With MACE-MPA-0 (machine-learned potential), we obtain for the (100) surface plane of Co2Cu (C2/m) (9.0 Å thin film) a γ_surf of 2.00 J/m².

Calculations on the (11-20) surface of Ge4Si3C (P3m1) (5.7 Å film) with PBE yield a γ_surf of 0.71 J/m².